rhombohedral CaLuAgTe3 (R3m), temperature: 300 by Boltzmann equation in PET-MAD (on a structure that the potential relaxed and DFT didn't) -> mean lattice thermal conductivity at 300 K by the Boltzmann equation in a learned potential 1.20 W/(m K), lattice thermal conductivity in its best direction at 300 K by the Boltzmann equation in a learned potential 1.40 W/(m K), lattice thermal conductivity in its worst direction at 300 K by the Boltzmann equation in a learned potential 0.80 W/(m K), ratio of the best direction's lattice thermal conductivity to the worst's at 300 K by the Boltzmann equation in a learned potential 1.84, mean lattice thermal conductivity with one isotope of each element at 300 K by the Boltzmann equation in a learned potential 1.20 W/(m K), mean width of the phonons, as a share of their frequency, at 300 K by the Boltzmann equation in a learned potential 3.1 %
orthorhombic La2CeO5 (Pnma), temperature: 300 by Boltzmann equation in PET-OMat, on a structure that the potential relaxed and DFT didn't -> mean lattice thermal conductivity at 300 K by the Boltzmann equation in a learned potential 2.76 W/(m K), lattice thermal conductivity in its best direction at 300 K by the Boltzmann equation in a learned potential 3.66 W/(m K), lattice thermal conductivity in its worst direction at 300 K by the Boltzmann equation in a learned potential 2.19 W/(m K), ratio of the best direction's lattice thermal conductivity to the worst's at 300 K by the Boltzmann equation in a learned potential 1.67, mean lattice thermal conductivity with one isotope of each element at 300 K by the Boltzmann equation in a learned potential 2.76 W/(m K), mean width of the phonons, as a share of their frequency, at 300 K by the Boltzmann equation in a learned potential 3.9 %
trigonal Sr2SeCl2 (P-3m1), temperature: 300 by Boltzmann equation in PET-MAD, on a structure that the potential relaxed and DFT didn't -> mean lattice thermal conductivity at 300 K by the Boltzmann equation in a learned potential 1.71 W/(m K), lattice thermal conductivity in its best direction at 300 K by the Boltzmann equation in a learned potential 1.79 W/(m K), lattice thermal conductivity in its worst direction at 300 K by the Boltzmann equation in a learned potential 1.55 W/(m K), ratio of the best direction's lattice thermal conductivity to the worst's at 300 K by the Boltzmann equation in a learned potential 1.16, mean lattice thermal conductivity with one isotope of each element at 300 K by the Boltzmann equation in a learned potential 1.73 W/(m K), mean width of the phonons, as a share of their frequency, at 300 K by the Boltzmann equation in a learned potential 3.8 %
trigonal MoP3S2 (P-3m1), temperature: 300 by Boltzmann equation in PET-MAD, on a structure that the potential relaxed and DFT didn't -> mean lattice thermal conductivity at 300 K by the Boltzmann equation in a learned potential 56.27 W/(m K), mean lattice thermal conductivity with one isotope of each element at 300 K by the Boltzmann equation in a learned potential 61.54 W/(m K), mean width of the phonons, as a share of their frequency, at 300 K by the Boltzmann equation in a learned potential 0.4 %, share of the lattice thermal conductivity that is tunnelling between modes at 300 K by the Boltzmann equation in a learned potential 0.0 %, share of the heat-carrying phonons' scattering that is by four-phonon collisions at 300 K by the Boltzmann equation in a learned potential 8 %, free path beyond which half of the heat is carried at 300 K by the Boltzmann equation in a learned potential 128.6 nm
rhombohedral KBa3SnSb (R3m), temperature: 300 by Boltzmann equation in PET-MAD (on a structure that the potential relaxed and DFT didn't) -> mean lattice thermal conductivity at 300 K by the Boltzmann equation in a learned potential 1.50 W/(m K), lattice thermal conductivity in its best direction at 300 K by the Boltzmann equation in a learned potential 1.60 W/(m K), lattice thermal conductivity in its worst direction at 300 K by the Boltzmann equation in a learned potential 1.40 W/(m K), ratio of the best direction's lattice thermal conductivity to the worst's at 300 K by the Boltzmann equation in a learned potential 1.15, mean lattice thermal conductivity with one isotope of each element at 300 K by the Boltzmann equation in a learned potential 1.50 W/(m K), mean width of the phonons, as a share of their frequency, at 300 K by the Boltzmann equation in a learned potential 2.1 %
monoclinic Ba3Si2As4 (C2/c), temperature: 300 by Boltzmann equation in PET-MAD, on a structure that the potential relaxed and DFT didn't -> mean lattice thermal conductivity at 300 K by the Boltzmann equation in a learned potential 0.95 W/(m K), lattice thermal conductivity in its best direction at 300 K by the Boltzmann equation in a learned potential 1.10 W/(m K), lattice thermal conductivity in its worst direction at 300 K by the Boltzmann equation in a learned potential 0.85 W/(m K), ratio of the best direction's lattice thermal conductivity to the worst's at 300 K by the Boltzmann equation in a learned potential 1.30, mean lattice thermal conductivity with one isotope of each element at 300 K by the Boltzmann equation in a learned potential 0.96 W/(m K), mean width of the phonons, as a share of their frequency, at 300 K by the Boltzmann equation in a learned potential 2.3 %
LaYO3 (R3c), temperature: 300 by Boltzmann equation in PET-MAD, on a structure that the potential relaxed and DFT didn't -> mean lattice thermal conductivity at 300 K by the Boltzmann equation in a learned potential 6.98 W/(m K), lattice thermal conductivity in its best direction at 300 K by the Boltzmann equation in a learned potential 7.30 W/(m K), lattice thermal conductivity in its worst direction at 300 K by the Boltzmann equation in a learned potential 6.33 W/(m K), ratio of the best direction's lattice thermal conductivity to the worst's at 300 K by the Boltzmann equation in a learned potential 1.15, mean lattice thermal conductivity with one isotope of each element at 300 K by the Boltzmann equation in a learned potential 6.98 W/(m K), mean width of the phonons, as a share of their frequency, at 300 K by the Boltzmann equation in a learned potential 2.4 %
rhombohedral GaAsO3 (R-3), temperature: 300 by Boltzmann equation in PET-MAD, on a structure that the potential relaxed and DFT didn't -> mean lattice thermal conductivity at 300 K by the Boltzmann equation in a learned potential 13.11 W/(m K), mean lattice thermal conductivity with one isotope of each element at 300 K by the Boltzmann equation in a learned potential 13.15 W/(m K), mean width of the phonons, as a share of their frequency, at 300 K by the Boltzmann equation in a learned potential 1.6 %, share of the lattice thermal conductivity that is tunnelling between modes at 300 K by the Boltzmann equation in a learned potential 4 %, share of the heat-carrying phonons' scattering that is by four-phonon collisions at 300 K by the Boltzmann equation in a learned potential 3 %, free path beyond which half of the heat is carried at 300 K by the Boltzmann equation in a learned potential 72.4 nm